DFT results

Formula & Space group & Case & Theory & Remark & Result & expt. \\
\hline
bismuth magnesium iron oxide (BiMg$_{2}$FeO$_{6}$) & #146 & - & HSE06 (on a learned potential's structures, which DFT didn't relax again where its forces were small, with any size correction from that potential's own relaxations, and in HSE06's lattice) & here with no correction for the supercell's size & HSE06 diffusion barrier for interstitial copper along the most favourable path 1.01 eV & - \\
aluminum iridium oxide (AlIr$_{2}$O$_{6}$) & #136 & (1 0 3) face & r2SCAN meta-GGA & - & work function 5.9 eV & - \\
silver titanium telluride (AgTiTe$_{2}$) & #164 & - & r2SCAN meta-GGA & the magnetic order is undecided & magnetization M 0.2 Bohr magnetons per atom & - \\
calcium scandium oxide (Ca$_{2}$Sc$_{2}$O$_{5}$) & #166 & - & r²SCAN+rVV10 & - & B$_{0}$ 107 GPa & - \\
Ge$_{3}$Se$_{4}$ & #12 & (1 1 0) face & r2SCAN meta-GGA & - & work function 5.2 eV & - \\
Li$_{3}$SrSiO$_{3}$N & #2 & - & r2SCAN meta-GGA & - & formation enthalpy -2.2 eV/atom & - \\
WPt2 & Cmcm & - & r2SCAN meta-GGA & - & modulus of rigidity 102 GPa; Young modulus 276 GPa & - \\
MgBe$_{4}$Al$_{2}$Ge$_{2}$N$_{8}$ & #13 & - & r2SCAN meta-GGA & - & mass per unit volume 3.85 g/cc; cohesive energy E$_{c}$ 5.10 eV/atom & - \\
hafnium mercury boride (Hf$_{2}$HgB$_{3}$) & #164 & - & r2SCAN meta-GGA & - & magnetization M 0.0 Bohr magnetons per atom & - \\
BiScSiO$_{5}$ & #14 & - & r2SCAN meta-GGA & - & formation enthalpy -2.8 eV/atom & - \\
beta-molybdenum monoboride & - & - & r2SCAN meta-GGA & - & modulus of rigidity 207 GPa; Young modulus 513 GPa & MoB (α, I41/amd): Young's modulus = 345 GPa (298 K) \\
zirconium silver mercury antimonide (Zr$_{15}$Ag$_{2}$Hg$_{2}$Sb) & #167 & - & r²SCAN+rVV10 & - & average volume per atom 21 Å3/atom & - \\
yttrium zinc gallium germanide (YZnGaGe) & #164 & (0001) face & r2SCAN meta-GGA & - & work function 4.5 eV & - \\
calcium thorium silicide (CaThSi$_{2}$) & #15 & (0 0 1) face & r2SCAN meta-GGA & on (001), next to Ca, Si and Th, at a higher saddle than the lowest, with the bond at 1.43 Å & N$_{2}$ dissociation TS energy (r2SCAN) -0.26 eV & - \\
rhenium ruthenium aluminum silicide (ReRuAlSi$_{2}$) & #107 & - & DFT (PBEsol) & - & modulus of rigidity 144 GPa; Young modulus 357 GPa & - \\
yttrium copper oxide (YCu$_{3}$O$_{6}$) & #88 & - & r²SCAN+U & - & formation enthalpy -1.4 eV/atom & - \\
yttrium indium nitride (Y$_{7}$InN$_{7}$) & #123 & - & r2SCAN meta-GGA & - & mass per unit volume 5.98 g/cc; decomposition energy ΔE$_{d}$ (compound minus competing phases) 67 meV/atom; cohesive energy E$_{c}$ 6.08 eV/atom; electronic DOS g(E$_{F}$) 0.06 per eV per atom & - \\
SnO(SO$_{4}$) & #15 & - & the study of doping limits (r²SCAN, against HSE06's band edges) & - & p-type doping limit above the VBM 0.98 eV & - \\
Ti-Ru-Os-Al compound Ti$_{6}$Ru$_{6}$OsAl & #148 & - & r2SCAN meta-GGA & - & average formation energy E$_{f}$ for a vacancy set 3.28 eV & - \\
calcium yttrium copper sulfide (Ca$_{2}$YCuS$_{4}$) & #62 & - & r2SCAN meta-GGA & - & theoretical smallest direct band-gap energy E$_{g}$,dir 1.71 eV & - \\
GaGe2As & I-42d & face: (0 0 1) & a learned potential, on slabs that it relaxed and DFT didn't & - & Wulff-averaged surface energy from slabs optimized by a machine learning interatomic potential without DFT relaxation 0.91 J m-2; area fraction of the dominant facet family in the Wulff shape (MLIP-relaxed slabs, no DFT relaxation) 49 %; flatness of the equilibrium crystal shape from slabs relaxed with a machine-learning potential rather than DFT 1.02; equilibrium morphology elongation (slabs optimised with an ML potential, not with DFT) 1; ECS sphericity from MLFF-relaxed slabs without DFT relaxation 0.95; proportion of the equilibrium habit covered by {001} faces, based on MLP-relaxed slabs without DFT re-relaxation 3 % & - \\
Cs3Ga2SiAsTe5 & P-1 & - & r²SCAN+rVV10 & - & B$_{0}$ 14 GPa & - \\
lutetium protactinium nitride (LuPa$_{3}$N$_{4}$) & #129 & (1 1 0) face & DFT (PBEsol) & - & work function 2.3 eV & - \\
Ga$_{4}$SbAs$_{2}$P & #31 & - & r²SCAN+rVV10 & - & formation enthalpy -0.4 eV/atom & - \\
AgBiS$_{2}$ (silver bismuth sulfide) & #166 & - & r²SCAN+rVV10 & - & formation enthalpy -0.3 eV/atom & AgBiS2 (phase not stated): formation enthalpy = -118.6 kJ/mol (298 K, EMF) \\
HfZr2Sb2N2 & R-3m & - & r2SCAN meta-GGA & - & formation enthalpy -1.2 eV/atom & - \\
copper vanadium sulfide (CuVS$_{3}$) & #20 & neutral Cu-site vacancy, Cu-rich chemical potentials & r2SCAN meta-GGA & - & formation energy 1.6 eV & - \\
Ni-Ir-Zn-Ga compound Ni$_{6}$IrZn$_{3}$Ga$_{2}$ & #47 & - & r2SCAN meta-GGA & - & mass per unit volume 10.28 g/cc; decomposition energy ΔE$_{d}$ (compound minus competing phases) 27 meV/atom; cohesive energy E$_{c}$ 4.04 eV/atom; electronic DOS g(E$_{F}$) 0.44 per eV per atom & - \\
lanthanum copper phosphide (La$_{3}$Cu$_{3}$P$_{4}$) & #166 & - & HSE06 hybrid DFT & - & theoretical E$_{gap}$ 0.0 eV & - \\
Cs$_{2}$Ta(O$_{2}$)ClF$_{4}$ & #36 & - & HSE06 hybrid DFT & - & theoretical smallest direct band-gap energy E$_{g}$,dir 5.20 eV; theoretical fundamental gap including spin–orbit effects 5.15 eV & - \\
NH$_{4}$Mo$_{7}$S$_{14}$·3NH$_{3}$ & #143 & - & r²SCAN+rVV10 & - & B$_{0}$ 30 GPa & - \\
Sc$_{2}$Mo$_{2}$AlC$_{2}$Cl & #194 & - & DFT (PBEsol) & - & mass per unit volume 5.53 g/cc; decomposition energy ΔE$_{d}$ (compound minus competing phases) 97 meV/atom; electronic DOS g(E$_{F}$) 0.45 per eV per atom & - \\